Calculated properties

- a Ga vacancy near the interface of Al2O3 on As-terminated In0.5Ga0.5As(001), 5.4 Å into the In0.5Ga0.5As from interface 2, the lower As-terminated (001) face of In0.5Ga0.5As against Al2O3, at a site bonded to 4 As: HISS (remark: one site in one model; a metastable level in HSE06; the defect moves or rebonds away from this site; includes a wider rearrangement of the stack; not converged with the cell's size; the same calculation in HSE06 missed its lab check) defect transition level (+1/0) above EV of In0.5Ga0.5As 0.80 eV